First-principles data

With LDA, we obtain for cubic ZrPt₃ an electronic DOS in a window of about ±0.2 eV centered on the Fermi energy of 0.162 states/eV per atom and an average band velocity magnitude at EF of 3.883 10⁵ m/s.
Calculations on BaCN₂ in R3̄m, no. 166 (-0.5% (0001) biaxial strain) with HSE06 yield a computed lowest direct band-gap energy E_dir of 5.068 eV, an E_strained − E_unstrained of 0.316 meV per atom and a mean in-plane stress (negative in compression) of -0.371 GPa.